DFT results

crystal	space group	functional	result
MnCu₄Au	Cmmm	r2SCAN	⟨q_Bader⟩(Mn) 0.87 e; ⟨q_Bader⟩(Cu) 0.00 e; ⟨q_Bader⟩(Au) -0.88 e
LiYNpS4	Imma	r2SCAN+rVV10	⟨q_Bader⟩(Li) 0.91 e; ⟨q_Bader⟩(Y) 2.03 e; ⟨q_Bader⟩(Np) 2.06 e; ⟨q_Bader⟩(S) -1.25 e